Computed values

| crystal | case | method | remark | result |
|---|---|---|---|---|
| Si-C bond breaking by F⁻ in the water-solvated Si(CH3)2(OH)-CH3 cluster model of a low-dielectric-constant organosilicate | 3 additional explicit water molecules, 1 M etchant, direct pathway without adduct formation | r2SCAN-D4/SMD//B3LYP-D4 | this method missed its lab check; the change with temperature is unreliable | per-bond log10 TST rate (rate in s⁻¹) for 1 M etchant at T = 80 °C -12.7 |
| Si–C cleavage reaction SiF3–CH3 + OH⁻ + N(CH3)4⁺ in water (cluster model of low-κ OSG) | 3 extra explicit H2O, [preassociated etchant] = 1 M, associative mechanism | LC-ωPBE-D3(BJ)/SMD//B3LYP-D4 | this method missed its lab check; the change with temperature is unreliable | per-bond log10 TST rate (rate in s⁻¹) for 1 M preassociated etchant at T = 80 °C -9.1 |
| Si–O bond cleavage in Si(OSiH3)2(OH)-OH (a cluster model of SiO2) by F⁻ in aqueous solution | 1 M etchant, 3 more waters treated explicitly, associative channel | DLPNO-CCSD(T)/CBS//B3LYP-D4 plus ωB97M-V/SMD solvation | this method missed its lab check; the change with temperature is unreliable | per-bond log10 TST rate (rate in s⁻¹) for 1 M etchant at T = 80 °C -3.1 |
| aqueous cleavage of the Si-O bond of Si(OH)2-O in the ring Si(OH)2O(Si(OH)2O) (a cluster model of strained SiO2) by water | microsolvated by 3 additional waters, in pure water, associative channel | LC-ωPBE-D3(BJ)/SMD//B3LYP-D4 | this method missed its lab check; the change with temperature is unreliable | per-bond log10 TST rate (rate in s⁻¹) in water alone at T = 80 °C 9.5; per-bond log10 TST rate (rate in s⁻¹) in water alone at T = 160 °C 8.7 |
| cleavage of the Si–Si bond in the Si cluster model Si(OH)3-SiH3 by aqueous OH⁻ | 1 further explicit water, etchant at 1 mol/L, associative path | ωB97M-V/C-PCM//B3LYP-D4 | this method missed its lab check; the change with temperature is unreliable; with so few waters the separated reactants lie too high, so the etchant seems too reactive | per-bond log10 TST rate (rate in s⁻¹) for 1 M etchant at T = 80 °C 6.6 |
| H3O⁺-mediated Ga–As bond hydrolysis in Ga(OH)2(H2O)–AsH2 (GaAs cluster model) in aqueous solution | no further explicit waters, etchant at 1 mol/L, hydrolysis | ωB97M-V/C-PCM//B3LYP-D4 | this method missed its lab check; the change with temperature is unreliable; the metal has fewer neighbors than in many solids, so may react far more easily than its film; the metal may hold too few waters; with so few waters the separated reactants lie too high, so the etchant seems too reactive; ωB97M-V's barriers on metals are below measured ones | per-bond log10 TST rate (rate in s⁻¹) for 1 M etchant at T = 80 °C -0.6; per-bond log10 TST rate (rate in s⁻¹) for 1 M etchant at T = 160 °C 2.0 |
| the aqueous cleavage of the Si-Ge bond of Si(GeH3)(OH)2-GeH3 (a cluster model of SiGe) by OH⁻ | 3 further explicit waters, etchant at 1 mol/L, associative path | DLPNO-CCSD(T)/CBS//B3LYP-D4 plus ωB97M-V/SMD solvation | this method missed its lab check; the change with temperature is unreliable; ωB97M-V's barriers for Ge and SiGe are far above those from measured etch rates | per-bond log10 TST rate (rate in s⁻¹) for 1 M etchant at T = 80 °C 4.5 |
| reaction in which aqueous F⁻ cleaves the Si-Cl bond of SiCl2(OH)-Cl | 1 M etchant, 3 more waters treated explicitly, associative channel | PBE0-D3(BJ)/SMD//B3LYP-D4 | this method missed its lab check; the change with temperature is unreliable | per-bond log10 TST rate (rate in s⁻¹) for 1 M etchant at T = 80 °C 5.4 |
| aqueous-phase rupture of the Ta–N linkage in TaO(OH)2-NHTaO(OH)2, a molecular model of surface-oxidised tantalum nitride, by water alone | 3 extra explicit H2O, pure water, hydrolysis reaction | PBE0-D3(BJ)/SMD//B3LYP-D4 | this method missed its lab check; the change with temperature is unreliable; the metal has fewer neighbors than in many solids, so may react far more easily than its film; the metal may hold too few waters; ωB97M-V's barriers on metals are below measured ones; forms with a further bridge, which can be much lower, were left out | per-bond log10 TST rate (rate in s⁻¹) in water alone at T = 80 °C 6.8; per-bond log10 TST rate (rate in s⁻¹) in water alone at T = 160 °C 8.0 |
| Si-N bond breaking by aqueous NH4⁺/HF2⁻ etchant in the Si nitride model cluster Si(NHSiH3)3-NH2 | 3 extra explicit H2O, [preassociated etchant] = 1 M, associative mechanism | LC-ωPBE-D3(BJ)/SMD//B3LYP-D4 | this method missed its lab check; the change with temperature is unreliable; ωB97M-V's Si-N barriers are far below those from measured etch rates | per-bond log10 TST rate (rate in s⁻¹) for 1 M preassociated etchant at T = 80 °C 6.0 |
| aqueous reaction of H2SO4 with Si(NHSiH3)2F–NHSiH3 (a molecular model of silicon nitride) to cleave the Si–N linkage | 3 extra explicit H2O, [preassociated etchant] = 1 M, associative mechanism | r2SCAN-D4/SMD//B3LYP-D4 | this method missed its lab check; the change with temperature is unreliable; another path, with a much lower barrier, may be taken instead; ωB97M-V's Si-N barriers are far below those from measured etch rates | per-bond log10 TST rate (rate in s⁻¹) for 1 M preassociated etchant at T = 80 °C 7.5; per-bond log10 TST rate (rate in s⁻¹) for 1 M preassociated etchant at T = 160 °C 6.7 |
| reaction in which aqueous F⁻ cleaves the Ge-Cl bond of Ge(OH)3-Cl | 1 M etchant, 3 more waters treated explicitly, associative channel | ωB97M-V/C-PCM//B3LYP-D4 | this method missed its lab check; the change with temperature is unreliable | per-bond log10 TST rate (rate in s⁻¹) for 1 M etchant at T = 80 °C 10.0 |
| wet-etch step in which aqueous NH2OH, reacting through its O, breaks the Ta-O bond of TaO(OH)2-OTaO(OH)2 (cluster model for Ta2O5) | extra explicit waters: 3, etchant: 1 M, path: new group binds to the metal first | PBE0-D3(BJ)/SMD//B3LYP-D4 | this method missed its lab check; the change with temperature is unreliable; the metal has fewer neighbors than in many solids, so may react far more easily than its film; the metal may hold too few waters; ωB97M-V's barriers on metals are below measured ones; forms with a further bridge, which can be much lower, were left out | per-bond log10 TST rate (rate in s⁻¹) for 1 M etchant at T = 80 °C 6.1 |
| reaction of Si(NH2)3-NHSi(OH)3 (SiN cluster model) with liquid water to break the Si-N bond | microsolvated by 3 additional waters, in pure water, associative channel | ωB97M-V/C-PCM//B3LYP-D4 | this method missed its lab check; the change with temperature is unreliable; probably overstates the barrier, as another protonated group would leave first; ωB97M-V's Si-N barriers are far below those from measured etch rates | per-bond log10 TST rate (rate in s⁻¹) in water alone at T = 80 °C 3.6; per-bond log10 TST rate (rate in s⁻¹) in water alone at T = 160 °C 4.1 |
| aqueous cleavage of the Si-B bond of SiH2(OH)-BH3⁻ (a cluster model of boron-doped silicon) by F⁻ | 3 additional explicit water molecules, 1 M etchant, direct pathway without adduct formation | r2SCAN-D4/SMD//B3LYP-D4 | this method missed its lab check; the change with temperature is unreliable; continuum solvation is poor at so high a charge | per-bond log10 TST rate (rate in s⁻¹) for 1 M etchant at T = 80 °C -8.4 |
| aqueous cleavage of the B-N bond of B(OH)2-NHB(NH2)2 (a cluster model of boron nitride) by F⁻ | 1 M etchant, 3 more waters treated explicitly, associative channel | ωB97M-V/C-PCM//B3LYP-D4 | this method missed its lab check; the change with temperature is unreliable | per-bond log10 TST rate (rate in s⁻¹) for 1 M etchant at T = 80 °C -0.5 |